First-principles data

Within LDA, MnTiSr2O6 (Fm-3m) (remark: doubtful) is found to have a mean electron effective mass of 0.50 electron masses. Sc2InN3 (Immm) was studied in LAK, where its mean electron effective mass equals 0.46 electron masses. Zr2SrBaO6 (Fm-3m) was studied in GLLB-SC, where its mean electron effective mass equals 0.57 electron masses. Within PBE, LuLaMgO4 (I4mm) is found to have a mean electron effective mass of 0.57 electron masses. Cd3TeO6 (P21/c) (-1.5% biaxial strain in the (010) plane) was studied in PBEsol, where its mean electron effective mass equals 0.17 electron masses. Within PBEsol, silicon(IV) oxide (C2/c) (+0.8% biaxial strain in the (010) plane) is found to have a mean electron effective mass of 0.54 electron masses. Experiment gives SiO2 (amorphous) an electron mass of 0.5 m_e (film, tunnelling effective mass, thermally grown thin oxide, Fowler-Nordheim tunnelling). InZn2LiSe4 (I-42m) (at 0.5 GPa) was studied in LDA, where its mean electron effective mass equals 0.13 electron masses. Within GLLB-SC, MgCdTe2 (P3m1) (at 2 GPa) is found to have a mean electron effective mass of 0.15 electron masses.